Calculated properties

Task: estimate the PET-OMAD-S (machine-learned potential) result for L10 ZnPt (under 2.5 GPa).
Answer: bulk modulus 200 GPa

Task: estimate the GGA-PBEsol result for ZnHg3S4 (space group P-43m).
Answer: bulk modulus 64 GPa

Task: estimate the MACE-MPA-0 (machine-learned potential) result for L10 GaTi.
Answer: bulk modulus 122 GPa

Q: What does GGA-PBEsol give for nitratine (NaNO3) (space group R-3c)?
A: The bulk modulus is 29 GPa.
Experiment gives it a bulk modulus of 26.2 GPa.

Task: estimate the GGA-PBEsol result for B11 AgTi (space group P4/nmm).
Answer: bulk modulus 123 GPa

Task: estimate the PET-OMAD-S (machine-learned potential) result for Sc4SN3 (space group Pm-3m).
Answer: bulk modulus 165 GPa

Q: What does GGA-PBEsol give for HfNiGe (space group F-43m)?
A: The bulk modulus is 160 GPa.

Q: What does DFT-LDA give for YRbTe2 (space group R-3m)?
A: The bulk modulus is 34 GPa.

Task: estimate the GGA-PBEsol result for AlRu3 (space group Immm).
Answer: bulk modulus 272 GPa

Q: What does GGA-PBEsol give for zincblende ZnS (uniaxially strained by -1.5% along [111])?
A: The bulk modulus is 82 GPa.
In experiments on unstrained ZnS (zincblende, F-43m), the bulk modulus is 75 GPa.

Task: estimate the DFT-LDA result for O3-CoNaO2 (space group R-3m).
Answer: bulk modulus 170 GPa

Q: What does MACE-MPA-0 (machine-learned potential) give for ZrNbC2 (space group P-3m1)?
A: The bulk modulus is 239 GPa.

Task: estimate the GGA-PBEsol result for L12 Cu3Pt.
Answer: bulk modulus 197 GPa

Q: What does GGA-PBEsol give for RbO3I (space group R3m)?
A: The bulk modulus is 28 GPa.

Task: estimate the GGA-PBEsol result for PbMg3S4 (space group Pm-3m).
Answer: bulk modulus 70 GPa

Q: What does PET-OMAD-S (machine-learned potential) give for TaHf3C4 (space group Pm-3m)?
A: The bulk modulus is 254 GPa.

Task: estimate the PET-OMAD-S (machine-learned potential) result for ordered Ga0.5Al0.5Sb (space group P-4m2).
Answer: bulk modulus 48 GPa

Task: estimate the GGA-PBEsol result for ordered Cd0.5Mg0.5Se (space group R3m).
Answer: bulk modulus 50 GPa

Q: What does GGA-PBEsol give for hexagonal TiB2?
A: The bulk modulus is 265 GPa.
In experiments on it, the bulk modulus is 246 GPa (ceramic, average over several tests, plate impact tests).

Task: estimate the GGA-PBEsol result for ordered In0.25Ga0.75Sb (space group P-4m2).
Answer: bulk modulus 49 GPa

Q: What does GGA-PBE give for ordered In0.5Ga0.5Sb (space group P4/mmm)?
A: The bulk modulus is 50 GPa.

Q: What does PET-OMAD-S (machine-learned potential) give for IrRhAl2 (space group P4/mmm)?
A: The bulk modulus is 210 GPa.

Q: What does PET-MAD-S 1.6 (machine-learned potential) give for Ni3Sn2Te2 (space group R-3m)?
A: The bulk modulus is 69 GPa.

Task: estimate the GGA-PBEsol result for zincblende ZnSe.
Answer: bulk modulus 66 GPa
In the lab, it shows a bulk modulus of 61.8 GPa.